Bi₂Sn₂Y₅ (Cmce)
functional: r²SCAN+rVV10
remark: metallic, and in good metals electrons carry most of the heat
B/G: 1.89
speed of sound (longitudinal): 3.89 km s⁻¹
transverse elastic wave velocity vt: 2.17 km s⁻¹
average sound speed v_avg: 2.41 km s⁻¹
characteristic Debye temperature Θ: 234 K
glass limit of κ_lat: 0.49 W/m-K

Ag₂Ir₄B₃ (Amm2)
functional: r²SCAN
remark: metallic, and in good metals electrons carry most of the heat
B/G: 2.55
speed of sound (longitudinal): 4.74 km s⁻¹
transverse elastic wave velocity vt: 2.41 km s⁻¹
average sound speed v_avg: 2.70 km s⁻¹
characteristic Debye temperature Θ: 346 K
glass limit of κ_lat: 0.99 W/m-K

Ga₉Pd₂Yb₃ (Immm)
functional: r²SCAN
remark: metallic, and in good metals electrons carry most of the heat
B/G: 1.58
speed of sound (longitudinal): 4.24 km s⁻¹
transverse elastic wave velocity vt: 2.48 km s⁻¹
average sound speed v_avg: 2.75 km s⁻¹
characteristic Debye temperature Θ: 313 K
glass limit of κ_lat: 0.75 W/m-K

La2IrAl3 (P63/mmc)
functional: r²SCAN
remark: metallic, and in good metals electrons carry most of the heat
B/G: 2.22
speed of sound (longitudinal): 4.23 km s⁻¹
transverse elastic wave velocity vt: 2.25 km s⁻¹
average sound speed v_avg: 2.51 km s⁻¹
characteristic Debye temperature Θ: 270 K
glass limit of κ_lat: 0.63 W/m-K

Al₂CuIr₂CrTi₂ (P4̄m2)
functional: r²SCAN
remark: metallic, and in good metals electrons carry most of the heat
B/G: 2.10
speed of sound (longitudinal): 5.61 km s⁻¹
transverse elastic wave velocity vt: 3.03 km s⁻¹
average sound speed v_avg: 3.38 km s⁻¹
characteristic Debye temperature Θ: 418 K
glass limit of κ_lat: 1.1 W/m-K

SrCa8 (I4/mmm)
functional: r²SCAN
remark: metallic, and in good metals electrons carry most of the heat
B/G: 1.96
speed of sound (longitudinal): 4.12 km s⁻¹
transverse elastic wave velocity vt: 2.27 km s⁻¹
average sound speed v_avg: 2.53 km s⁻¹
characteristic Debye temperature Θ: 212 K
glass limit of κ_lat: 0.38 W/m-K

ZnBa₂F₆ (I4/mmm)
functional: r²SCAN
B/G: 2.21
speed of sound (longitudinal): 4.41 km s⁻¹
transverse elastic wave velocity vt: 2.34 km s⁻¹
average sound speed v_avg: 2.62 km s⁻¹
characteristic Debye temperature Θ: 315 K
glass limit of κ_lat: 0.83 W/m-K

RhTi₁₀Sb₅ (I422)
functional: r²SCAN
remark: metallic, and in good metals electrons carry most of the heat
B/G: 2.10
speed of sound (longitudinal): 5.63 km s⁻¹
transverse elastic wave velocity vt: 3.04 km s⁻¹
average sound speed v_avg: 3.39 km s⁻¹
characteristic Debye temperature Θ: 385 K
glass limit of κ_lat: 0.95 W/m-K